First-principles data

| Formula | Symmetry | Functional | Volume [Å³ per atom] |
|---|---|---|---|
| In2NP | P-4m2 | PBEsol | 20.0 |